Q: What does LDA give for NbMo3CN3 in P3m1 (+2.4% biaxial strain in the (0001) plane, other dimensions held)?
A: The density of states within about 0.2 eV of the Fermi energy is 0.372 states/eV per atom.

Q: What does r²SCAN give for PtPd₃Ge₄ in Pm?
A: The density of states within about 0.2 eV of the Fermi energy is 0.260 states/eV per atom.

Q: What does TM give for Pt3Si in C2/m?
A: The density of states within about 0.2 eV of the Fermi energy is 0.218 states/eV per atom.

Task: estimate the HSEsol result for NbSn₂Se₂S₄ in C2/m (+0.75% biaxial strain in the (001) plane).
Answer: density of states within about 0.2 eV of the Fermi energy 0.173 states/eV per atom

Measurements on unstrained Mn2N (orthorhombic, Pbcn) find an ordered moment of 1.6 μB (for Mn, 120 K).
Task: estimate the GGA-PBEsol result for Mn₂N (dimanganese nitride) in Pnnm (-1% biaxial strain in the (001) plane).
Answer: density of states within about 0.2 eV of the Fermi energy 0.813 states/eV per atom, spin polarisation near the Fermi level 6.26 %, maximum local spin moment 1.572 μB, E_strain 2.383 meV per atom and mean in-plane stress σ∥ (positive = tensile) -3.931 GPa

Task: estimate the r²SCAN+SOC result for Bi₂GaSbTe₆ in Pm.
Answer: density of states within about 0.2 eV of the Fermi energy 0.071 states/eV per atom

Q: What does vdW-DF3-opt1 give for 2H-niobium(IV) selenide (-1% uniaxial strain along [11-20])?
A: The density of states within about 0.2 eV of the Fermi energy is 0.953 states/eV per atom, the E_strain is 0.853 meV per atom and the tension-positive uniaxial stress is -1.282 GPa.

Q: What does OFR2 give for LuFeNSe in P4/mmm (remark: not the ground state)?
A: The density of states within about 0.2 eV of the Fermi energy is 0.803 states/eV per atom, the mean Fermi speed is 2.746 10⁵ m/s, the spin polarisation near the Fermi level is -57.50 % and the maximum local spin moment is 2.914 μB.

Task: estimate the LDA result for Sc₂CoAlGe in C2/m.
Answer: density of states within about 0.2 eV of the Fermi energy 0.729 states/eV per atom

Q: What does GGA-PBEsol give for V₄MnRu in P4/mmm (+1.5% shear strain between [100] and [001])?
A: The density of states within about 0.2 eV of the Fermi energy is 0.622 states/eV per atom, the E_strain is 0.822 meV per atom and the shearing stress is 1.453 GPa.

Q: What does TASK give for Ca2Li4Zn3Ga in P-4m2 (on the lattice of Ca2Au4Zn3Ga) (remark: doubtful)?
A: The density of states within about 0.2 eV of the Fermi energy is 0.425 states/eV per atom.

Q: What does vdW-DF give for Pd5SnGe in P4/mmm?
A: The density of states within about 0.2 eV of the Fermi energy is 0.183 states/eV per atom.

Task: estimate the r²SCAN result for PdTe₅ in C2/m (-1% biaxial strain in the (001) plane).
Answer: density of states within about 0.2 eV of the Fermi energy 0.158 states/eV per atom, E_strain 0.960 meV per atom and mean in-plane stress σ∥ (positive = tensile) -0.512 GPa

Q: What does GGA-PBEsol give for UCo₄Sn in F4̄3m (+1.5% uniaxial strain along [111])?
A: The density of states within about 0.2 eV of the Fermi energy is 1.263 states/eV per atom, the E_strain is 1.861 meV per atom and the tension-positive uniaxial stress is 2.907 GPa.

Task: estimate the LAK result for InIrLi₂ in I4/mmm (remark: doubtful).
Answer: density of states within about 0.2 eV of the Fermi energy 0.335 states/eV per atom and mean Fermi speed 7.845 10⁵ m/s

Task: estimate the LDA result for AlSe in Fm-3m (on the lattice of InSe).
Answer: density of states within about 0.2 eV of the Fermi energy 0.537 states/eV per atom and mean Fermi speed 7.512 10⁵ m/s

Q: What does r²SCAN+D3(BJ) give for Hg₂MgTe₃ in I4/mmm?
A: The density of states within about 0.2 eV of the Fermi energy is 0.343 states/eV per atom.

Q: What does r²SCAN-L give for TaTi3C2Ge2 in Pmm2 (remark: doubtful: the average over energy may be far from the value at the Fermi level itself, and can even change the other way)?
A: The density of states within about 0.2 eV of the Fermi energy is 0.555 states/eV per atom.

Q: What does r²SCAN+D3(BJ) give for TiOCl (titanium(III) oxide chloride) in Pmmn (-2.25% uniaxial strain along [010]) (remark: doubtful: the average over energy may be far from the value at the Fermi level itself, and can even change the other way)?
A: The density of states within about 0.2 eV of the Fermi energy is 0.510 states/eV per atom.

Q: What does LDA give for RhPt₂Cu₄Ni in I4/mmm?
A: The density of states within about 0.2 eV of the Fermi energy is 1.391 states/eV per atom.

Task: estimate the LDA result for Nb₂Ru₅Co in Pmmm.
Answer: density of states within about 0.2 eV of the Fermi energy 1.125 states/eV per atom

Task: estimate the vdW-DF3-opt2 result for Ti2Rh in I4/mmm (at 7.5 GPa).
Answer: density of states within about 0.2 eV of the Fermi energy 0.447 states/eV per atom and mean Fermi speed 4.370 10⁵ m/s

Task: estimate the GGA-PBEsol result for V₂FePd₅ in P4̄m2 (on the lattice of V2FeCu5) (remark: doubtful: the average over energy may be far from the value at the Fermi level itself, and can even change the other way).
Answer: density of states within about 0.2 eV of the Fermi energy 0.755 states/eV per atom

Q: What does AM05 give for LuNiPb in P6₃mc?
A: The density of states within about 0.2 eV of the Fermi energy is 0.761 states/eV per atom.